{"formula": "Hg2Zn2Cd2S5Te", "sg": "#1", "xc": "HSE06", "volume [Å³/atom]": 25.1}
{"formula": "GaIr2Nb2Sb", "sg": "#122", "xc": "r2SCAN+rVV10", "volume [Å³/atom]": 18.8}
{"formula": "Ag3SiTe4", "sg": "#31", "xc": "MACE-MPA-0 (machine-learned potential)", "volume [Å³/atom]": 31.8}
{"formula": "ordered BaScAuTe0.5Se2.5", "sg": "#6", "xc": "r2SCAN", "volume [Å³/atom]": 27.1}